Calculated properties

formula & symmetry & case & method & remark & result & measured \\
\hline
trigonal HfNb$_3$Al$_2$C$_2$ & P3m1 & - & TPSS & - & density of states within about 0.4 eV of the Fermi level 0.349 states/eV per atom & - \\
hexagonal PtCuSn$_2$ & P$\bar{6}$m2 & neutral Cu-site vacancy ($\mathrm{V_{Cu}}$), 32-atom supercell, elemental reference states & GGA-PBEsol & - & formation energy 0.58 eV & - \\
orthorhombic Fe$_5$Co & Cmmm & - & r²SCAN & - & density of states within about 0.2 eV of the Fermi level 0.533 states/eV per atom; spin polarisation near the Fermi level -52.46 %; largest spin moment on one atom 2.804 μB & - \\
HgS & P63mc & - & revTPSS & doubtful: it includes the strain energy of another functional's geometry & formation energy -0.07 eV/atom & HgS (phase not stated): formation enthalpy = -58.2 kJ/mol (298 K) \\
C15 NbCr$_2$ & Fd$\bar{3}$m & neutral Cr-on-Nb antisite defect ($\mathrm{Cr_{Nb}}$), 24-site supercell & r²SCAN & - & density of states within about 0.4 eV of the Fermi level 0.892 states/eV per atom; spin polarisation near the Fermi level 15.46 %; net spin moment of the cell 3.752 μB; largest spin moment on one atom 2.870 μB & - \\
MgCu2-type CaAl$_2$ & - & - & GGA-PBE & - & density of states within about 0.4 eV of the Fermi level 0.492 states/eV per atom & - \\
orthorhombic ditungsten carbide (W$_2$C) & Pbcn & - & r²SCAN & - & density of states within about 0.4 eV of the Fermi level 0.457 states/eV per atom & - \\
rhombohedral ordered PbSe$_{0.5}$Te$_{0.5}$ (11$\bar{2}$0) & R$\bar{3}$m & 6.6 Å thin film & GGA-PBE & doubtful: it includes the strain energy of another functional's geometry & surface energy 0.42 J/m2 & - \\
CsRbLiInCl6 & F-43m & - & GGA-PBEsol & - & density 3.503 g/cm³; mean distance to the nearest neighbour 2.737 Å; lattice constant a 10.16 Å; mean distance from Rb to its 12 nearest neighbours 3.592 Å; mean distance from Cs to its 12 nearest neighbours 3.592 Å & - \\
trigonal ordered In$_{0.5}$Al$_{0.5}$N & P3m1 & O incorporated on the N sublattice ($\mathrm{O_{N}}$) (next to 1 Al and 3 In), doped with 5.56% oxygen, biaxially strained by +1% in the ordered crystal's own (0001) plane & GGA-PBEsol & - & lattice constant a 3.340 Å; lattice constant c 5.436 Å; mean distance from the doped site to its 4 nearest neighbours 2.094 Å; change in volume per atom 0.534 % & - \\
monoclinic Ti$_3$Cr$_3$S (010) & Cm & 7.6 Å thin film & GGA-PBE & doubtful & work function 2.82 eV & - \\
trigonal TiTaAlC & P$\bar{3}$m1 & neutral C-site vacancy ($\mathrm{V_{C}}$) (next to 6 Ta), 32-site supercell & GGA-PBEsol & - & mean outward shift of the defect site's first shell of neighbours -0.003 Å; largest shift of a host atom 0.030 Å & - \\